DFT results

bare InP(110), surface In atom (bonded to 3 P, and to In of the adsorbate; level with the adsorbate-free surface's top heavy atom) beside reacted InMe3 (split into C2H6In (on In and P) and CH3 (on P)), coverage 0.68 per nm²; r2SCAN ΔSCF on r2SCAN+rVV10 geometries (remark: its lab check passed, but had no case like this; its calibration, in a metal, may not carry over; other products may be lower); EB(In 3d5/2) (adsorbate-free surface E_vac = 0, calibrated to one experimental line): 448.67 eV
(2×1)-reconstructed Si0.5Ge0.5(100) with each dimer atom capped by a single H, In atom (in Cl3In; bonded to 3 Cl, and to Ge of the surface) of reacted InCl3 (inserted into a surface Ge-Si bond), coverage 0.82 per nm²; HSE06 ΔSCF on r2SCAN+rVV10 geometries (remark: its lab check passed, but had no case like this; one random arrangement of the alloy; its calibration, in a metal, may not carry over; other products may be lower); EB(In 3d5/2) (adsorbate-free surface E_vac = 0, calibrated to one experimental line): 449.62 eV
hydroxylated cubic bixbyite In2O3(111) (3.4 bridging OH/nm²), surface In atom (bonded to 5 O, and to O of the adsorbate; 1.4 Å below the adsorbate-free surface's top heavy atom; one of 2 alike) beside the adsorbed product of the step OH* + MeOH → OMe* + H2O, coverage 0.56 per nm²; HSE06 ΔSCF on r2SCAN+rVV10 geometries (remark: its calibration, in a metal, may not carry over; the product may have lower forms); EB(In 3d5/2) (adsorbate-free surface E_vac = 0, calibrated to one experimental line): 448.45 eV
pristine surface of amorphous Al2O3, In atom (in C2H6In; bonded to 2 C, and to 2 O of the surface) of reacted InMe3 (split into C2H6In (on O) and CH3 (on Al)), coverage 0.90 per nm²; r2SCAN ΔSCF on r2SCAN+rVV10 geometries (remark: its lab check passed, but had no case like this; one small patch, and a learned potential made the glass; its calibration, in a metal, may not carry over; other products may be lower); EB(In 3d5/2) (adsorbate-free surface E_vac = 0, calibrated to one experimental line): 450.45 eV